Calculated properties

According to r2SCAN+rVV10, Pnma BaCu2Se2(100) on top of I-42d AgAlSe2(110) has a work of separation of 0.891 J/m², a shortest distance across of 2.34 Å and an interface dipole of -0.308 eV. At the r2SCAN+rVV10 level, I41/amd TaBO4(110) on top of I4/mmm Ba2PbO4(001) shows a work of separation of 1.48 J/m², a shortest distance across of 1.79 Å and an interface dipole of 3.11 eV. At the r2SCAN+rVV10 level, F-43m GaN(110) on top of Pm-3m RbCaF3(110) shows a work of separation of 1.12 J/m², a shortest distance across of 1.88 Å and an interface dipole of 1.12 eV. According to r2SCAN+rVV10, P-6m2 NbN(10-10) on top of R-3m RbNdSe2(10-14) (remark: this method failed a lab check: work of separation) has a work of separation of 0.465 J/m². According to r2SCAN+rVV10, Pm-3m VRh3(100) on top of Pnma SrV2O6(001) (remark: this method failed a lab check: work of separation) has a work of separation of 2.31 J/m². At the r2SCAN+rVV10 level, Pm-3m NiAl(110) on top of P6/mmm NbB2(10-11) shows a work of separation of 2.92 J/m², a shortest distance across of 2.02 Å and a contact potential of 0.499 eV. At the r2SCAN+rVV10 level, Fm-3m SrTe(100) on top of P63/mmc MoSe2(0001) shows a work of separation of 0.328 J/m², a shortest distance across of 3.52 Å and an interface dipole of -0.205 eV. According to r2SCAN+rVV10, Fm-3m LiBr(100) on top of P21/c HfO2(10-1) has a work of separation of 0.735 J/m², a shortest distance across of 1.82 Å and an interface dipole of -0.182 eV.